Simulation summary

With ωB97X-D3(BJ), we obtain for gaseous SeOCl⁻ (triplet, anion of: chlorooxoselenium) (remark: a ground state's spin is unsure) a harmonic wavenumber (mode 1 of 4 in ascending order) of 63 cm-1, a harmonic wavenumber (mode 2 of 4 in ascending order) of 66 cm-1, a harmonic wavenumber (mode 3 of 4 in ascending order) of 146 cm-1 and a harmonic wavenumber (mode 4 of 4 in ascending order) of 920 cm-1.

Calculations on the gas-phase reaction Hf(CH3O)(MeCp)2(CH3) + B(OH)(OSiH3)2 → Hf(OB(OSiH3)2)(MeCp)2(CH3) + CH3OH (second reactant: a molecular model of boron's hydroxyl; surface modeled: silica) with ωB97X-D3(BJ) yield a reaction entropy at 298 K and 1 bar of -30.3 J/(mol K) and a zero-point contribution to the reaction enthalpy of -0.3 kJ/mol.

Calculations on the reaction H2(g) + Cl* → H* + HCl(g) (exchange with a surface group; the two bonds swap partners) at a surface Si atom that is rebonded to a step on Cl-passivated Si(001)-(2×1) with rebonded SB step edges (4.73 nm² cell) with ωB97M-V//r2SCAN+rVV10 (remark: not checked against measurements) yield an activation barrier (from the adsorbed state) of 2.11 eV, a transition-state energy (relative to the separated reactants) of 1.97 eV and a reverse barrier (from the adsorbed products) of 1.25 eV.

With r2SCAN on HSE06 geometries, we obtain for Ge substituting for Hf (GeHf) in zircon-type HfSiO4 (charge -1, spin 1/2, about C2v symmetry, nucleus: O with 1 Si at 1.63 Å, 1 Ge at 2.07 Å and 1 Hf at 2.23 Å, 2.07 Å from the atom with the most spin, mean of 2 alike) (remark: this charge is never the stable one; the sign means little, as η is near 1) a quadrupole coupling eQVzz/h of ¹⁷O of 3.88 MHz.

Calculations on an ordered monolayer of the carboxylic acid C19H38O2 (R-COOH → RCOO* + ½ H2, R = octadecyl) on adsorbate-free Ag(111) surface (3.97 molecules per nm², 2 per cell) with optB88-vdW on rev-vdW-DF2 geometries (remark: not checked against measurements; noisy by about 0.05 eV) yield a work function of the uncoated surface of 4.80 eV.

Calculations on gaseous Al(N(CH3)2)2Br (10 Pa in 100 Pa of N2) with unimolecular rate theory on CCSD(T)//PBE0-D3(BJ) (remark: the same calculation in ωB97M-V missed its lab check on main-group rates) yield a log10 of the total one-step unimolecular decomposition rate in s⁻¹ (100 °C) of -11.7, a log10 of the total one-step unimolecular decomposition rate in s⁻¹ (200 °C) of -6.3, a log10 of the total one-step unimolecular decomposition rate in s⁻¹ (300 °C) of -2.8, a log10 of the total one-step unimolecular decomposition rate in s⁻¹ (400 °C) of -0.4 and a temperature at which the total one-step unimolecular decomposition rate reaches 0.01 s⁻¹ of 330 °C.

With PBEsol on r2SCAN geometries, we obtain for Mo interstitial in a-AlN (charge +1, Fermi level at mid-gap, mean over cells' lowest sites) (remark: not checked against measurements; a learned potential made the glass) a solution energy (against bulk Mo) of 3.20 eV and a solution energy (against a free Mo atom) of -3.92 eV.

With scalar-relativistic r2SCAN, we obtain for an isolated pair of neutral Be and Sn atoms (lowest electronic state found) an energy of the next electron configuration found above the lowest (0.2 Å apart) of 0.59 eV, an energy of the next electron configuration found above the lowest (0.25 Å apart) of 0.01 eV, an energy of the next electron configuration found above the lowest (0.3 Å apart) of 0.75 eV, an energy of the next electron configuration found above the lowest (0.5 Å apart) of 0.70 eV, an energy of the next electron configuration found above the lowest (0.6 Å apart) of 0.26 eV and an energy of the next electron configuration found above the lowest (0.7 Å apart) of 0.07 eV.

With rev-vdW-DF2, we obtain for a 5-layer stack of MoS2 in AbA BcB CbC BaB AcA stacking (sites lettered from the bottom, anions in capitals) (remark: not checked against measurements) a spacing between the facing atomic planes of layers 1 and 2 (from the bottom) of 3.018 Å, a spacing between the facing atomic planes of layers 2 and 3 (from the bottom) of 3.041 Å, a spacing between the facing atomic planes of layers 3 and 4 (from the bottom) of 3.018 Å and a spacing between the facing atomic planes of layers 4 and 5 (from the bottom) of 3.018 Å.

Calculations on an ordered monolayer of the alcohol C8H18O (R-OH → RO* + ½ H2, R = octyl) on bare W(110) (4.72 molecules per nm², 1 per cell) with optB88-vdW on rev-vdW-DF2 geometries (remark: not checked against measurements) yield a reaction energy per molecule (from the uncoated surface and the gas, negative if favourable) of -2.41 eV.

Calculations on the gas-phase reaction Ru(PhEt)(cod) → Ru(PhEt) + cod (PhEt: ethylbenzene, cod: 1,5-cyclooctadiene) with r2SCAN-D4//PBE0-D3(BJ) (remark: not checked against measurements) yield a bond dissociation enthalpy at 298 K of 379.4 kJ/mol.

With PBEsol ΔSCF on r2SCAN+rVV10 geometries, we obtain for a Cl atom (in Cl2Ti; bonded to Ti, and to 3 Mo of the surface) of the adsorbed product of the step TiCl3* → TiCl2* + Cl* (earlier: TiCl4 dissociates at its bond to Cl) on bare Mo(110) slab (coverage 0.89 per nm²) (remark: not checked against measurements; the product may have lower forms) a core-level Cl 2p3/2 binding-energy shift (relative to Cl bonded to Ti in gaseous TiCl4, after adding the adsorbate-free surface's work function) of -1.40 eV.

Calculations on the reaction [C5H7O2]* + Zr(NMe2)4 → NMe2* + [C5H7O2]Zr(NMe2)3* (Zr(NMe2)4 = tetrakis(dimethylamido)zirconium) at a full inhibitor layer of acetylacetone (enol) (bound by Hacac → C5H7O2* + ½ H2; 3.4 per nm²), less one molecule per cell, on bare TiN(100) (1.78 nm² cell) with optB88-vdW//r2SCAN+rVV10 (remark: not checked against measurements) yield a transition-state energy (relative to the separated reactants) of 0.67 eV and an activation barrier (from the adsorbed state) of 1.56 eV.

Calculations on the reaction Si-C + NH3 → Si-NH2 + H-C of one molecule with one Si-C bond in hydrogenated amorphous silicon carbon nitride (SiCN:H) with 39 at.% H (model composition Si36N22C28H54) (at one 1.85 Å bond picked as typical, with the attacked Si bonded to 1 H, 1 N and 2 C, and the leaving C to 1 H and 3 Si at angles of 106°, 110° and 116° to the bond) with r2SCAN on r2SCAN+rVV10 geometries (remark: not checked against measurements; the glass is a bond-switching model) yield an energy of the molecule beside the bond before it reacts (relative to the free gas and the empty glass) of -0.14 eV.

With harmonic transition-state theory on r2SCAN+rVV10//rev-vdW-DF2, we obtain for the H-elimination step SiH2OCH(CH2N(CH3)2)(CH3)(ad) → SiHOCH(CH2N(CH3)2)(CH3)(ad) + H(ad) on the Ni/Si termination of NiSi(111) (remark: the same calculation in rev-vdW-DF2 missed its lab check on barriers; the surface itself rearranges; the barrier may be too low, as DFT didn't follow the whole path) a log10 of the backward rate constant in s⁻¹ (300 °C, per site at unit coverages) of 6.1.

Calculations on the Ge-N pair (Ge(Al)–N(i)) in AlN (charge 0, atom: N with 1 N at 1.47 Å, 1 Ge at 1.75 Å and 3 Al at 2.03 to 2.12 Å, part of the defect) with r2SCAN meta-GGA yield a Bader charge of N (ground state) of -1.41 e and a change in the Bader charge of N (from the perfect crystal) of 1.00 e.